| Compound | Space group | System | Method | Remark | Result |
|---|---|---|---|---|---|
| Cu | Fm-3m | W-N pair (W on Cu's site and interstitial N), 108-site supercell, 4.10 Å apart, sharing 1 host neighbour, N beside 6 Cu | PBEsol on rescaled r2SCAN geometries | not checked against measurements | binding energy E_b (positive values indicate an attractive interaction) 0.049 eV |
| Ir | Fm-3m | Ti-C pair (Ti on Ir's site and interstitial C), 108-site supercell, 4.31 Å apart, sharing 1 host neighbour, C beside 6 Ir | RPBE on rescaled r2SCAN geometries | not checked against measurements; the interaction reaches far, so further shells and periodic images may matter | binding energy E_b (positive values indicate an attractive interaction) 0.093 eV |
| one zinc atom on an unsupported, defect-free monolayer of 1H-WSe2 | - | - | r2SCAN+rVV10 | this method missed its lab check | adsorption energy at the most stable site, relative to the isolated atom (positive = bound) 0.18 eV; transition-state energy for penetration relative to the free atom 3.87 eV; energy change on moving one Zn atom from the bulk to its most stable site 1.50 eV; saddle-point energy for Zn permeation through the sheet, relative to bulk Zn 5.56 eV |
| Al | Fm-3m | Ti-Ti pair (Ti on Al's site), 108-site supercell, 3.85 Å apart, on lattice sites 3.99 Å apart, sharing 4 host neighbours | PBEsol on rescaled r2SCAN geometries | the same calculation in r2SCAN missed its lab check on indium's pairs in Cu and Ag; takes r2SCAN's k-mesh correction, which is too large for this functional | binding energy E_b (positive values indicate an attractive interaction) 0.126 eV |
| Zr single atom on defective free-standing 1H-WS2 monolayer with a four-atom vacancy (1 W + 3 neighbouring S) cut from the upper side | - | - | RPBE on r2SCAN+rVV10 geometries | the same calculation in r2SCAN+rVV10 missed its lab check | adsorption energy at the most stable site, relative to the isolated atom (positive = bound) 7.79 eV; energy at the most stable site relative to an adatom on the pristine sheet -6.03 eV |
| one Bi atom on free-standing monolayer 1H-NbS2 with one S vacancy in the upper face | - | - | rev-vdW-DF2 | the same calculation in r2SCAN+rVV10 missed its lab check | adsorption energy at the most stable site, relative to the isolated atom (positive = bound) 2.96 eV; transition-state energy for penetration relative to the free atom 1.81 eV; energy change on moving one Bi atom from the bulk to its most stable site -0.18 eV; saddle-point energy for Bi permeation through the sheet, relative to bulk Bi 4.60 eV; energy at the most stable site relative to an adatom on the pristine sheet -0.12 eV; transition-state energy of through-layer migration, adatom on the pristine layer as reference 4.66 eV |
| one Ta atom on free-standing monolayer 1H-MoS2 with one Mo vacancy | - | - | RPBE on r2SCAN+rVV10 geometries | the same calculation in r2SCAN+rVV10 missed its lab check | adsorption energy at the most stable site, relative to the isolated atom (positive = bound) 14.60 eV; energy at the most stable site relative to an adatom on the pristine sheet -12.29 eV |
| Na adatom on a free-standing 1H-MoS2 monolayer with two neighbouring V_S2 column vacancies, top and bottom S missing in each | - | - | HSE06+rVV10 on r2SCAN+rVV10 geometries | the same calculation in r2SCAN+rVV10 missed its lab check; a lower state that displaces an atom of the sheet isn't counted | adsorption energy at the most stable site, relative to the isolated atom (positive = bound) 2.92 eV; energy at the most stable site relative to an adatom on the pristine sheet -1.45 eV |
| single Au atom on freestanding InSe monolayer with one Se vacancy in the top Se layer | - | - | HSE06+rVV10 on r2SCAN+rVV10 geometries | the same calculation in r2SCAN+rVV10 missed its lab check | adsorption energy at the most stable site, relative to the isolated atom (positive = bound) 2.97 eV; transition-state energy for penetration relative to the free atom -0.83 eV; energy at the most stable site relative to an adatom on the pristine sheet -2.06 eV; transition-state energy of through-layer migration, adatom on the pristine layer as reference 0.08 eV |
| one Cs atom on a free-standing h-BN sheet, one layer thick, with a 21.8° grain boundary built from 5-7 dislocation cores with B-B bonds | - | - | HSE06+rVV10 on r2SCAN+rVV10 geometries | the same calculation in r2SCAN+rVV10 missed its lab check | adsorption energy at the most stable site, relative to the isolated atom (positive = bound) 0.69 eV; transition-state energy for penetration relative to the free atom 9.42 eV; energy at the most stable site relative to an adatom on the pristine sheet -0.41 eV; transition-state energy of through-layer migration, adatom on the pristine layer as reference 9.71 eV |
| 1T-ZrS2 monolayer, free-standing, with adjacent upper-face and lower-face S vacancies at minimum separation and one Pd atom | - | - | r2SCAN+rVV10 | this method missed its lab check; the empty opening is metastable | adsorption energy at the most stable site, relative to the isolated atom (positive = bound) 4.87 eV; transition-state energy for penetration relative to the free atom -3.76 eV; energy change on moving one Pd atom from the bulk to its most stable site -0.43 eV; saddle-point energy for Pd permeation through the sheet, relative to bulk Pd 0.68 eV; energy at the most stable site relative to an adatom on the pristine sheet -0.93 eV; transition-state energy of through-layer migration, adatom on the pristine layer as reference 0.19 eV |
| one W atom on free-standing monolayer 1T-HfSe2 with one Se vacancy in the upper face | - | - | RPBE on r2SCAN+rVV10 geometries | the same calculation in r2SCAN+rVV10 missed its lab check | adsorption energy at the most stable site, relative to the isolated atom (positive = bound) 4.16 eV; energy at the most stable site relative to an adatom on the pristine sheet -0.32 eV |
| one W atom on free-standing monolayer 1H-MoS2 with a 21.8° tilt boundary of pentagons and heptagons, with S-S bonds | - | - | r2SCAN+rVV10 | this method missed its lab check | adsorption energy at the most stable site, relative to the isolated atom (positive = bound) 9.15 eV; energy change on moving one W atom from the bulk to its most stable site -0.79 eV; energy at the most stable site relative to an adatom on the pristine sheet -7.22 eV |
| one Ru atom on free-standing monolayer h-BN with a single B vacancy, at 6% biaxial tension | - | - | r2SCAN+rVV10 | this method missed its lab check | adsorption energy at the most stable site, relative to the isolated atom (positive = bound) 8.87 eV; transition-state energy for penetration relative to the free atom -8.24 eV; energy change on moving one Ru atom from the bulk to its most stable site -2.20 eV; saddle-point energy for Ru permeation through the sheet, relative to bulk Ru -1.57 eV; energy at the most stable site relative to an adatom on the pristine sheet -7.40 eV; transition-state energy of through-layer migration, adatom on the pristine layer as reference -6.77 eV |
| Ga adatom on free-standing graphene with a 21.8° tilt grain boundary of pentagon-heptagon pairs | - | - | HSE06+rVV10 on r2SCAN+rVV10 geometries | the same calculation in r2SCAN+rVV10 missed its lab check | adsorption energy at the most stable site, relative to the isolated atom (positive = bound) 1.74 eV; transition-state energy for penetration relative to the free atom 5.83 eV; energy at the most stable site relative to an adatom on the pristine sheet -0.75 eV; transition-state energy of through-layer migration, adatom on the pristine layer as reference 6.83 eV |